Simulation summary

Task: estimate the optB88-vdW//r²SCAN+rVV10 result for the reaction Ru(tmm)(CO)3 → C7H5O3Ru* + H* (by C-H scission; Ru(tmm)(CO)3 = tricarbonyl(trimethylenemethane)ruthenium) at a full inhibitor layer of 3-hexyne (bound by hexyne → C6H9* + ½ H2; 3.4 per nm²) on bare Co(0001) (1.47 nm² cell) (remark: not checked against measurements).
Answer: energy of the adsorbed products relative to the separated reactants 1.56 eV

Q: What does RPBE//rev-vdW-DF2 give for cyclo[CH(SiCl)CHCHCHCH](ads) → C5H5(ads) + SiCl(ads) over Si-terminated NiSi2 (111) (remark: not checked against measurements)?
A: The reaction energy relative to isolated adsorbed species, without coadsorbate interactions is 0.14 eV.

Q: What does r²SCAN+rVV10 give for the reaction HexSH → C6H13S* + H* (by S-H scission, opening one of the surface's Si-O bonds; HexSH = hexanethiol) on methylated amorphous SiO2 (a model of SiOCH), with 2.8 Si-CH3 and 1.4 OH per nm² (1.45 nm² cell) (remark: not checked against measurements; one patch of a glass that a learned potential made; the slab may have a lower form)?
A: The energy of the adsorbed products relative to the separated reactants is 0.94 eV.

Q: What does r²SCAN+rVV10//rev-vdW-DF2 give for the reaction Ni(iPr-dad)* → Ni(CH3CH(CH2)NCHCHNCH(CH3)CH3)* + H* on Ni-terminated δ-Ni2Si(100) (axes b < a < c) (iPr-dad: 1,4-diisopropyl-1,4-diazabutadiene) (remark: this method puts whole depositions too far uphill)?
A: The reaction energy relative to isolated adsorbed species, without coadsorbate interactions is 0.57 eV.